tantalum hemicarbide (P-3m1), N at a vacancy trap on the C sublattice, N coordinated by 6 Ta by DFT-r2SCAN -> vibrational energy ħω of N in the fixed host (lowest of three modes) 63 meV, vibrational energy ħω of N in the fixed host (middle of three modes) 67 meV, vibrational energy ħω of N in the fixed host (highest of three modes) 67 meV